Calculated properties

We ran CCSD(T)//ωB97X-D3(BJ) on the gas-phase reaction TiF4 + CH3SH → Ti(CH3S)F3 + HF (remark: the same calculation in ωB97M-V missed its lab check on transition metals' reaction enthalpies) and found that its enthalpy change from reactants to products at 298 K is 71.3 kJ/mol.
We ran PBE0-D3(BJ)//ωB97X-D3(BJ) on the gas-phase abstraction reaction between Sb(N(CH3)2)3 and oxygen atoms producing Sb(CH3NCH2)(N(CH3)2)2 plus OH and found that its enthalpy change from reactants to products at 298 K is -60.4 kJ/mol.
We ran PBE0-D3(BJ)//ωB97X-D3(BJ) on the metathesis reaction SiF(CH3)3 + Al(CH3)3 → Si(CH3)4 + Al(CH3)2F in the gas phase (remark: not checked against measurements) and found that its enthalpy change from reactants to products at 298 K is -45.0 kJ/mol.
When the gas-phase protolysis Ta(OH)I4 + H2O → Ta(OH)2I3 + HI is calculated with ωB97M-V//ωB97X-D3(BJ) (remark: this method missed its lab check on transition metals' reaction enthalpies), the enthalpy change from reactants to products at 298 K is -36.5 kJ/mol, the reaction Gibbs energy Δ_rG at 100 °C and 1 bar is -34.0 kJ/mol, the reaction Gibbs energy Δ_rG at 200 °C and 1 bar is -34.2 kJ/mol, the reaction Gibbs energy Δ_rG at 300 °C and 1 bar is -34.5 kJ/mol and the reaction Gibbs energy Δ_rG at 400 °C and 1 bar is -35.1 kJ/mol.
We ran r2SCAN-D4//ωB97X-D3(BJ) on the gas-phase ligand exchange WH(O)Cl3 + SiH4 → WH2(O)Cl2 + SiH3Cl (remark: not checked against measurements) and found that its enthalpy change from reactants to products at 298 K is -3.5 kJ/mol.
When gas-phase Sc(N(CH3)2)3 + CH3OH → Sc(N(CH3)2)2(CH3O) + HN(CH3)2 is calculated with ωB97M-V//ωB97X-D3(BJ) (remark: this method missed its lab check on transition metals' reaction enthalpies), the enthalpy change from reactants to products at 298 K is -81.7 kJ/mol, the reaction Gibbs energy Δ_rG at 100 °C and 1 bar is -90.2 kJ/mol, the reaction Gibbs energy Δ_rG at 200 °C and 1 bar is -92.1 kJ/mol, the reaction Gibbs energy Δ_rG at 300 °C and 1 bar is -93.9 kJ/mol and the reaction Gibbs energy Δ_rG at 400 °C and 1 bar is -95.6 kJ/mol.
We ran PW6B95-D3(BJ)//ωB97X-D3(BJ) on the gas-phase protolysis IrH3F3 + H2 → IrH4F2 + HF (remark: the same calculation in ωB97M-V missed its lab check on transition metals' reaction enthalpies; a species has a lower, rearranged form; strong spin-orbit coupling is left out; a species is a high-lying quartet, not what would really form) and found that its enthalpy change from reactants to products at 298 K is -15.6 kJ/mol.
We ran PW6B95-D3(BJ)//ωB97X-D3(BJ) on the metathesis reaction GeCl4 + In(CH3)3 → GeCl3CH3 + In(CH3)2Cl in the gas phase (remark: not checked against measurements) and found that its enthalpy change from reactants to products at 298 K is -114.3 kJ/mol.
We ran r2SCAN-D4//ωB97X-D3(BJ) on the gas-phase silylation ZnCl2 + Si2Cl6 → Zn(SiCl3)Cl + SiCl4 (remark: not checked against measurements) and found that its enthalpy change from reactants to products at 298 K is -2.1 kJ/mol.
When the gas-phase Cp protonolysis CpTa(CO)4 + HCOOH → Ta(HCOO)(CO)4 + CpH is calculated with r2SCAN-D4//ωB97X-D3(BJ) (remark: the same calculation in ωB97M-V missed its lab check on transition metals' reaction enthalpies), the enthalpy change from reactants to products at 298 K is 70.3 kJ/mol.
We ran PW6B95-D3(BJ)//ωB97X-D3(BJ) on the gas-phase reaction HfCl2I2 + HI → HfClI3 + HCl (remark: the same calculation in ωB97M-V missed its lab check on transition metals' reaction enthalpies) and found that its enthalpy change from reactants to products at 298 K is 13.4 kJ/mol.
When the gas-phase reaction RhF3 → RhF2 + F is calculated with CCSD(T)//PBE0-D3(BJ) (remark: not checked against measurements; the program warned about an electronic state), the molar enthalpy of reaction at 298 K is 238.8 kJ/mol.
We ran CCSD(T)//ωB97X-D3(BJ) on the WOF3 + SiH3F abstraction channel of the gas-phase WOF4 + SiH3 reaction (remark: the same calculation in ωB97M-V missed its lab check on transition metals' reaction enthalpies; strong spin-orbit coupling is left out) and found that its enthalpy change from reactants to products at 298 K is -87.8 kJ/mol.
When the bimolecular oxidative-addition reaction between RhCl3(g) and H2O(g) producing RhH(OH)Cl3(g) is calculated with CCSD(T)//ωB97X-D3(BJ) (remark: the same calculation in ωB97M-V missed its lab check on transition metals' reaction enthalpies; a ground state's spin is unsure; a large T1 diagnostic; a species has a lower, rearranged form), the enthalpy change from reactants to products at 298 K is 113.3 kJ/mol.
When the gas-phase protolysis TaH2Cp2(OH) + H2O → TaHCp2(OH)2 + H2 is calculated with ωB97M-V//ωB97X-D3(BJ) (remark: this method missed its lab check on transition metals' reaction enthalpies), the enthalpy change from reactants to products at 298 K is -45.7 kJ/mol, the reaction Gibbs energy Δ_rG at 100 °C and 1 bar is -34.1 kJ/mol, the reaction Gibbs energy Δ_rG at 200 °C and 1 bar is -31.2 kJ/mol, the reaction Gibbs energy Δ_rG at 300 °C and 1 bar is -28.6 kJ/mol and the reaction Gibbs energy Δ_rG at 400 °C and 1 bar is -26.2 kJ/mol.
When the gas-phase protolysis BCl2CH3 + HCl → BCl3 + CH4 is calculated with r2SCAN-D4//ωB97X-D3(BJ), the enthalpy change from reactants to products at 298 K is -64.6 kJ/mol.
When the gas-phase reaction MoH2Cp2 + SiH(OSiH3)3 → MoH(Si(OSiH3)3)Cp2 + H2 (second reactant: a molecular model of a hydride; surface modeled: silica) is calculated with PBE0-D3(BJ)//ωB97X-D3(BJ) (remark: not checked against measurements), the enthalpy change from reactants to products at 298 K is -52.5 kJ/mol.
When the gas-phase oxidative addition Cu(hfac) + CH3CH2I → Cu(C2H5)(hfac)I (hfac: hexafluoroacetylacetonate) is calculated with r2SCAN-D4//ωB97X-D3(BJ) (remark: the same calculation in ωB97M-V missed its lab check on transition metals' reaction enthalpies; a species has a lower, rearranged form), the enthalpy change from reactants to products at 298 K is -120.0 kJ/mol.
We ran ωB97M-V//ωB97X-D3(BJ) on the gas-phase protolysis Sc(Me-amd)Cp2 + HCl → ScCp2Cl + HMe-amd (HMe-amd: N,N'-dimethylacetamidine, Me-amd: N,N'-dimethylacetamidinate) (remark: this method missed its lab check on transition metals' reaction enthalpies) and found that its enthalpy change from reactants to products at 298 K is -17.1 kJ/mol, its reaction Gibbs energy Δ_rG at 100 °C and 1 bar is -33.9 kJ/mol, its reaction Gibbs energy Δ_rG at 200 °C and 1 bar is -39.3 kJ/mol, its reaction Gibbs energy Δ_rG at 300 °C and 1 bar is -44.8 kJ/mol and its reaction Gibbs energy Δ_rG at 400 °C and 1 bar is -50.2 kJ/mol.
When the gas-phase silylation TaH3Cp2 + SiH4 → TaH2(SiH3)Cp2 + H2 is calculated with r2SCAN-D4//ωB97X-D3(BJ) (remark: not checked against measurements), the enthalpy change from reactants to products at 298 K is -26.6 kJ/mol.
We ran CCSD(T)//ωB97X-D3(BJ) on the gas-phase abstraction Si(CH3)4 + Br → Si(CH2)(CH3)3 + HBr and found that its enthalpy change from reactants to products at 298 K is 57.2 kJ/mol.
We ran r2SCAN-D4//ωB97X-D3(BJ) on the protolytic ligand substitution of HfF4(g) with (CH3)2NNH2(g) that produces Hf(CH3N(CH3)NH)F3(g) and releases HF(g) (remark: the same calculation in ωB97M-V missed its lab check on transition metals' reaction enthalpies) and found that its enthalpy change from reactants to products at 298 K is 56.7 kJ/mol.
When the metathesis reaction Pt(CH2CHCH2)2 + Si2H6 → PtH(CH2CHCH2) + CH2CHCH2SiH2SiH3 in the gas phase is calculated with ωB97M-V//ωB97X-D3(BJ) (remark: not checked against measurements), the enthalpy change from reactants to products at 298 K is 105.6 kJ/mol, the reaction Gibbs energy Δ_rG at 100 °C and 1 bar is 85.9 kJ/mol, the reaction Gibbs energy Δ_rG at 200 °C and 1 bar is 81.2 kJ/mol, the reaction Gibbs energy Δ_rG at 300 °C and 1 bar is 76.5 kJ/mol and the reaction Gibbs energy Δ_rG at 400 °C and 1 bar is 72.0 kJ/mol.
When the gas-phase OA reaction Ir(hfac)(CO)2 + HI ⟶ IrH(hfac)I(CO)2 (hfac: hexafluoroacetylacetonate) is calculated with ωB97M-V//ωB97X-D3(BJ) (remark: this method missed its lab check on transition metals' reaction enthalpies; the path may end in a higher isomer of the product), the enthalpy change from reactants to products at 298 K is -71.0 kJ/mol, the reaction Gibbs energy Δ_rG at 100 °C and 1 bar is -10.7 kJ/mol, the reaction Gibbs energy Δ_rG at 200 °C and 1 bar is 6.1 kJ/mol, the reaction Gibbs energy Δ_rG at 300 °C and 1 bar is 22.9 kJ/mol and the reaction Gibbs energy Δ_rG at 400 °C and 1 bar is 39.6 kJ/mol.
When the gas-phase reaction W(CH3)5(OH) + H2O → W(CH3)4(OH)2 + CH4 is calculated with r2SCAN-D4//ωB97X-D3(BJ) (remark: the same calculation in ωB97M-V missed its lab check on transition metals' reaction enthalpies), the enthalpy change from reactants to products at 298 K is -135.6 kJ/mol.
When the gas-phase reaction MoOF4 + Si(OSiH3)3 → MoF4 + Si(O)(OSiH3)3 (second reactant: a molecular model of an E′ centre, which is a threefold Si with an unpaired electron; surface modeled: silica) is calculated with CCSD(T)//ωB97X-D3(BJ) (remark: not checked against measurements; the pair has a much lower bound form, so the molecule may stay on the site instead), the enthalpy change from reactants to products at 298 K is 92.3 kJ/mol.
We ran ωB97M-V//ωB97X-D3(BJ) on the gas-phase oxidative addition MoHCp(CO)2 + CH3CH2I → MoH(C2H5)CpI(CO)2 (remark: this method missed its lab check on transition metals' reaction enthalpies) and found that its enthalpy change from reactants to products at 298 K is -135.0 kJ/mol, its reaction Gibbs energy Δ_rG at 100 °C and 1 bar is -64.2 kJ/mol, its reaction Gibbs energy Δ_rG at 200 °C and 1 bar is -45.1 kJ/mol, its reaction Gibbs energy Δ_rG at 300 °C and 1 bar is -26.2 kJ/mol and its reaction Gibbs energy Δ_rG at 400 °C and 1 bar is -7.4 kJ/mol.
We ran PW6B95-D3(BJ)//ωB97X-D3(BJ) on the gas-phase protolysis CuCl + HBr → CuBr + HCl (remark: the same calculation in ωB97M-V missed its lab check on transition metals' reaction enthalpies) and found that its enthalpy change from reactants to products at 298 K is -25.4 kJ/mol.
We ran PW6B95-D3(BJ)//ωB97X-D3(BJ) on Sn(CH3)4 + SiH3N(CH3)2 → Sn(N(CH3)2)(CH3)3 + SiH3CH3 (ligand exchange, gas phase) (remark: not checked against measurements) and found that its enthalpy change from reactants to products at 298 K is 31.2 kJ/mol.
When the gas-phase protolysis NiClF + HF → NiF2 + HCl is calculated with r2SCAN-D4//ωB97X-D3(BJ) (remark: the same calculation in ωB97M-V missed its lab check on transition metals' reaction enthalpies), the enthalpy change from reactants to products at 298 K is 49.0 kJ/mol.
When the gas-phase protolysis HfH3(CH3O) + H2 → HfH4 + CH3OH is calculated with PBE0-D3(BJ)//ωB97X-D3(BJ) (remark: the same calculation in ωB97M-V missed its lab check on transition metals' reaction enthalpies), the enthalpy change from reactants to products at 298 K is 211.1 kJ/mol.
When the gas-phase protolysis Ti(CH3)Cl3 + CH3CH(CH3)OH → Ti(CH3CH(CH3)O)Cl3 + CH4 is calculated with ωB97M-V//ωB97X-D3(BJ) (remark: this method missed its lab check on transition metals' reaction enthalpies), the enthalpy change from reactants to products at 298 K is -176.8 kJ/mol, the reaction Gibbs energy Δ_rG at 100 °C and 1 bar is -164.6 kJ/mol, the reaction Gibbs energy Δ_rG at 200 °C and 1 bar is -160.0 kJ/mol, the reaction Gibbs energy Δ_rG at 300 °C and 1 bar is -155.0 kJ/mol and the reaction Gibbs energy Δ_rG at 400 °C and 1 bar is -149.8 kJ/mol.